Simulation summary

compound	system	theory	remark	result
WO3 with an amorphous structure	reaction W-O + H2S → W-SH + H-O of one molecule with one W-O bond, one typical bond, r = 2.02 Å, θ(W–O–W) = 170°, nearest neighbors of attacked W: 5 O, of leaving O: 2 W	rev-vdW-DF2 on r²SCAN+rVV10 geometries	barely checked against measurements; a learned potential made the glass; its cells are open ones, with large voids; probably about 0.2 eV too low, to judge by coupled cluster on molecules; the search is unsure in glasses with a metal; the attacked bond doesn't fully break	relative TS energy ΔETS (w.r.t. the gas-phase reactant and guest-free glass) 0.52 eV
amorphous Si2N2O terminated with 1.7 NH2, 3.4 OH and 3.4 NH groups per nm²	etch step (*O)2Si(OH)2 + H2O(g) + H2O(g) → (*O)Si(OH)3 + *OH + H2O(g) (H2O breaking the Si-O back bond, with a second H2O as the proton's relay; once the site has reacted with 1 H2O), four-coordinate Si site, Si-O = 1.61/1.62/1.64/1.65 Å in the initial state, 1.65 Å bond dissociates, 1.18 nm² periodic cell	transition-state theory on rev-vdW-DF2//r²SCAN+rVV10	r2SCAN+rVV10 missed its lab check on barriers; a higher saddle may lie on the way; its edge-sharing tetrahedra may be unusually reactive; one patch of a glass that a learned potential made; one site of one small amorphous model; the reference surface relaxed to a lower form; the surface is metastable, as it has a lower form	log10 of the rate constant in s⁻¹ for reaction from the adsorbed state at 25 °C -10.3; log10 of the rate constant in s⁻¹ for reaction from the adsorbed state at 250 °C -0.5; log10 of the rate constant in s⁻¹ for reaction from the adsorbed state at 600 °C 4.7